Simulation summary

Task: estimate the DFT (PBEsol) result for a lone Cu adatom on an Zr-doped Cu(100) surface (1/4 of top-layer sites substituted) (remark: not checked against measurements; the adatom is metastable, as it's lower once it enters or rearranges the surface; the adatom is partly embedded, or the surface buckles under it; the added element's arrangement is assumed).
Answer: lowest hopping diffusion barrier 0.624 eV and E_exch, barrier for swapping with a top-layer atom 0.512 eV